Calculated properties

| Crystal | Symmetry | Case | Method | Remark | Result |
|---|---|---|---|---|---|
| the reaction Rh(EtCp)(cod)* → Rh(EtCp)* + cod* on Rh(111) precovered with 5.7 NH per nm² | - | 1.57 nm² cell, cod: 1,5-cyclooctadiene | rev-vdW-DF2 | the barrier may be too high, as the path starts above the reactants' lowest state; DFT didn't follow the whole path | dTS(Rh-C), breaking bond 2.15 angstrom; ν_imag of the transition state (magnitude, slab frozen) 99 1/cm; net Bader charge of the adsorbate at the transition state 0.17 e; ZPE correction to the forward barrier -0.08 eV |
| hydroxylated α-cristobalite SiO2(101) (single silanols, 4.9 OH/nm²) | - | Ga atom (bonded to 3 Br, and to O of the surface) of intact adsorbed GaBr3, coverage = 0.61/nm2 | r²SCAN ΔSCF on r²SCAN+rVV10 geometries | its lab check passed, but had no case like this; its calibration, in a metal, may not carry over | Ga 2p3/2 binding energy (referenced to the vacuum level of the adsorbate-free surface, calibrated to one measured line) 1124.40 eV |
| (V_O + 2H) defect near the interface of HfSiO4 with the Si(001) substrate | - | 0.4 Å deep in a-HfSiO4 from interface 1 (top (001) surface of Si) | TASK | one site in one model; shallow levels aren't counted; the passivant doesn't stay bonded at the defect; its depth differs with its charge | stable defect charge at EF − EV = 0, with EV that of Si 2 e; stable defect charge at the n-type limit of the Si gap (EF = E_CBM) 0.00 e |
| hexagonal lanthanum oxide | P-3m1, trigonal | yttrium atom occupying a lanthanum lattice site adjacent to an oxygen vacancy, ground-state structure at each charge state q | DD-r²SCAN | not checked against measurements | algebraically smallest eigenvalue of Pij, the elastic dipole tensor, in the +2 charge state with EF at the valence-band edge (positive if the crystal expands) -6.6 eV; intermediate principal component of the defect elastic dipole in charge state +2, Fermi energy at the valence-band maximum, positive for a defect that expands the host -6.6 eV; maximum eigenvalue of the elastic dipole tensor Pij for q = +2 and EF = E_VBM (positive = expansive) 0.0 eV |